DFT results

formula & space group & system & functional & remark & result \\
\hline
BiPt$_5$Y$_{10}$ & P4/nbm, No. 125 & H in an interstitial position & r²SCAN & - & H–host binding energy for a single guest atom 1.19 eV; relaxation volume of one H interstitial 1.5 Å^3; net cell magnetic moment change ΔM for one added H atom -0.78 Bohr magnetons \\
AgAcO$_3$ & Pnma, No. 62 & - & r²SCAN & - & computed E$_{gap}$ 0.5 eV \\
ReCu3As2Se2 & Cmm2 & - & HSE06 & - & computed E$_{gap}$ 0.5 eV \\
Cd$_2$Li$_4$As$_2$S & P$\bar{3}$m1, No. 164 & - & r2SCAN+rVV10 & - & crystal density 4.22 g cm⁻³; formation energy ΔE$_{cp}$ relative to the most competing phases 50 meV/atom; crystal binding energy relative to isolated atoms 2.87 eV atom⁻¹ \\
Mg3ZnSe4 & Pmn21 & Li on Mg's site & the study of a defect (r2SCAN+rVV10, along one configuration coordinate) & - & room-temperature spectral width of the acceptor emission 0.45 eV; HR factor of the defect 26.5 \\
NbTaMgO$_6$ (110) & P$\bar{4}$2$_1$m, No. 113 & - & r²SCAN & - & r2SCAN-calculated energy of nondissociative adsorption of H$_2$ -0.25 eV \\
TaSc$_{15}$Bi$_{12}$Ca$_{16}$S$_{20}$ (01$\bar{1}$8) & R3m, No. 160 & - & r²SCAN & on the Ca7Bi4Sc5S10 side of (01−18), next to Sc & adsorption energy ΔE$_{ads}$ of H$_2$ dissociated into neighboring fragments, calculated with r2SCAN 1.09 eV \\
NdSrON & P4/nmm, No. 129 & face: (0 0 1) & r²SCAN & - & weighted surface energy of the Wulff shape 0.70 J m⁻²; area fraction of the dominant facet family in the Wulff shape 67 %; flatness of the Wulff construction 1; elongation of the Wulff shape 1.01; particle sphericity from the Wulff construction 0.81; formation energy at a particle size of 5 nm -2.099 eV atom⁻¹ \\
Ga$_7$Hg$_{16}$Ag$_8$GdS$_{32}$ & P$\bar{4}$2m, No. 111 & - & r²SCAN & the magnetic order is undecided & largest site-resolved magnetic moment 6.96 Bohr magnetons; net magnetization 0.05 T; min(E$_{non}$-FM) − E$_{FM}$ 0.0 meV per magnetic atom \\
Mg2Ir5BeB2 & P4/mbm & (110) surface & r²SCAN & - & surface energy per unit area 2.1 J m⁻² \\
Ru5ZnAl7 & P4/nmm & - & r²SCAN & - & crystal density 7.16 g cm⁻³; formation energy ΔE$_{cp}$ relative to the most competing phases 29 meV/atom; crystal binding energy relative to isolated atoms 5.15 eV atom⁻¹; DOS at E$_F$ 0.25 per eV per atom \\
scheelite-type hafnium silicate & - & - & r²SCAN & - & E$_{ST}$(h⁺) 0.48 eV; STH level depth 1.56 eV \\